First-principles data

With r2SCAN meta-GGA, we obtain for Ge3Bi6SbAs2 (C2/m) an energy of formation of 0.19 eV/atom.
With DFT (PBEsol), we obtain for CaGa4O7 (C2/c) (+4.5% shear strain between [100] and [010]) a calculated smallest direct gap of 2.655 eV.
With rVV10, we obtain for Hf2S2SeTe (Cm, monoclinic) (Cm site ordering, fraction of unlike pairs = 30%) an energy of formation of -1.16 eV/atom.
With TPSS, we obtain for Ti2Ni3Cu3 (R32, rhombohedral) (remark: doubtful: it includes the strain energy of another functional's geometry) an energy of formation of -0.25 eV/atom.